Computed values

crystal & symmetry & method & result \\
\hline
intermetallic La3Mn4Sn4 & Immm & r2SCAN & principal EFG component Vzz at the Mn site -3.05 ×10²¹ V/m²; asymmetry parameter of the electric field gradient at Mn 0.49; magnitude of CQ(Mn) 24.3 MHz; highest ν_NQR(Mn) 6.99 MHz \\
intermetallic Pd9CuAl2 & P4/mmm & r2SCAN & principal EFG component Vzz at the Cu site 0.18 ×10²¹ V/m²; asymmetry parameter of the electric field gradient at Cu 0.00; magnitude of CQ(Cu) 0.946 MHz; highest ν_NQR(Cu) 0.473 MHz; principal EFG component Vzz at the Al site -0.16 ×10²¹ V/m²; asymmetry parameter of the electric field gradient at Al 0.00 \\
intermetallic MgIr5 & R32 & r2SCAN & principal EFG component Vzz at the Mg site -0.41 ×10²¹ V/m²; asymmetry parameter of the electric field gradient at Mg 0.00; magnitude of CQ(Mg) 1.97 MHz; highest ν_NQR(Mg) 0.591 MHz \\
IrCuIn4 & P4/mmm & r2SCAN & principal EFG component Vzz at the In site 6.67 ×10²¹ V/m²; asymmetry parameter of the electric field gradient at In 0.87; magnitude of CQ(In) 125 MHz; highest ν_NQR(In) 19.4 MHz \\
zinc rhodium fluoride (ZnRhF6) & R-3 & r2SCAN & principal EFG component Vzz at the Zn site -0.78 ×10²¹ V/m²; asymmetry parameter of the electric field gradient at Zn 0.00; magnitude of CQ(Zn) 2.31 MHz; highest ν_NQR(Zn) 0.692 MHz; principal EFG component Vzz at the Rh site 23.7 ×10²¹ V/m²; asymmetry parameter of the electric field gradient at Rh 0.00 \\
C10H11NO3S & P-1 & r²SCAN+rVV10 & principal EFG component Vzz at the N site -10.9 ×10²¹ V/m²; asymmetry parameter of the electric field gradient at N 0.15; magnitude of CQ(N) 5.41 MHz; highest ν_NQR(N) 4.26 MHz; principal EFG component Vzz at the S site 4.67 ×10²¹ V/m²; asymmetry parameter of the electric field gradient at S 0.35 \\
intermetallic YHfNi10 & Pmmm & r2SCAN & principal EFG component Vzz at the Y site 7.09 ×10²¹ V/m²; asymmetry parameter of the electric field gradient at Y 0.04; principal EFG component Vzz at the Hf site 25.3 ×10²¹ V/m²; asymmetry parameter of the electric field gradient at Hf 0.08; magnitude of CQ(Hf) 2059 MHz; highest ν_NQR(Hf) 441 MHz \\
PbBAsO5 & P31 & r2SCAN & principal EFG component Vzz at the As site 12.2 ×10²¹ V/m²; asymmetry parameter of the electric field gradient at As 0.89; magnitude of CQ(As) 91.5 MHz; highest ν_NQR(As) 51.5 MHz \\